- (101) surface of low cristobalite (SiO2) carrying 2.4 Me3SiO and 2.4 OH groups per nm², gain peak (mostly the antisymmetric deformation of CH3 bonded to Si) in the infrared difference spectrum (after less before, reacting groups only, field normal to the surface, 20 cm-1 line width) of the step O-H* + SiMe3(NMe2) → O-SiMe3* + HNMe2, simulation cell of 1.6 nm²: r²SCAN+rVV10 (remark: not checked against measurements; one of several forms of this termination; the product may have lower forms) gain in integrated IR intensity per cell, taken as that of one line of matching height 2.9 km/mol